MnIn2SnI6 (R3) | r2SCAN+U+rVV10 | main component V<sub>zz</sub> of the EFG tensor at Mn: 0.24 ×10²¹ V/m² | Mn quadrupolar asymmetry parameter η<sub>Q</sub>: 0.01 | magnitude of the Mn quadrupole coupling constant: 1.93 MHz | maximum manganese nuclear quadrupole resonance (NQR) frequency: 0.578 MHz | main component V<sub>zz</sub> of the EFG tensor at Sn: 0.75 ×10²¹ V/m² | Sn quadrupolar asymmetry parameter η<sub>Q</sub>: 0.17
Li<sub>2</sub>Mn<sub>3</sub>I<sub>8</sub> (R-3m) | r2SCAN+U+rVV10 | main component V<sub>zz</sub> of the EFG tensor at Li: 0.00 ×10²¹ V/m² | main component V<sub>zz</sub> of the EFG tensor at Mn: -0.063 ×10²¹ V/m² | Mn quadrupolar asymmetry parameter η<sub>Q</sub>: 0.11 | magnitude of the Mn quadrupole coupling constant: 0.504 MHz | maximum manganese nuclear quadrupole resonance (NQR) frequency: 0.151 MHz